Computed values

Compound  Space group  Case  Functional  Remark  Result
α-quartz SiO$_{2}$  -  interstitial N (N$_\text{i}$), total magnetization (μB): 1 for q = -2, 0 for q = -3, metastable minimum for q = -3  HSE06 hybrid DFT  one charge is never the lowest (negative U); an unsure charge correction  ΔQ in the one-dimensional configuration coordinate diagram (-2/-3) 9.74 amu^½ Å; maximum displacement of any atom between the q = -2 and q = -3 geometries 0.67 Å
wurtzite GaN  P6$_{3}$mc  Rh dopant on a Ga site (RhGa), net magnetization 1 μB (q = +1), 2 μB (q = 0)  HISS  -  ΔQ in the one-dimensional configuration coordinate diagram (+1/0) 1.31 amu^½ Å; maximum displacement of any atom between the q = +1 and q = 0 geometries 0.14 Å
Si-I  -  substitutional Cr (CrSi), net magnetization 2 μB (q = 0), 3 μB (q = -1)  HSE06 hybrid DFT  may be a broken-symmetry spin state  ΔQ in the one-dimensional configuration coordinate diagram (0/-1) 2.38 amu^½ Å; maximum displacement of any atom between the q = 0 and q = -1 geometries 0.19 Å
monoclinic HfO2  P21/c  C on O's site next to interstitial H, on the O site with 4 Hf neighbours at a mean 2.20 Å, net spin 1 μB at charge 0 and 0 μB at charge -1, in a metastable form at charge 0  HSE06 hybrid DFT  one charge is never the lowest (negative U)  ΔQ in the one-dimensional configuration coordinate diagram (0/-1) 2.45 amu^½ Å; maximum displacement of any atom between the q = 0 and q = -1 geometries 0.21 Å
4H-SiC  P63mc  interstitial W, net spin 0 μB at charge +4 and 1 μB at charge +3  r2SCAN meta-GGA  an unsure charge correction; one charge would lose its carrier to a band  ΔQ in the one-dimensional configuration coordinate diagram (+4/+3) 2.33 amu^½ Å; maximum displacement of any atom between the q = +4 and q = +3 geometries 0.15 Å
beta-Si$_{3}$N$_{4}$  -  interstitial Au (Au$_\text{i}$), net magnetization 1 μB (q = -2), 0 μB (q = -3)  HSE06 hybrid DFT  one charge is never the lowest (negative U)  ΔQ in the one-dimensional configuration coordinate diagram (-2/-3) 1.41 amu^½ Å; maximum displacement of any atom between the q = -2 and q = -3 geometries 0.12 Å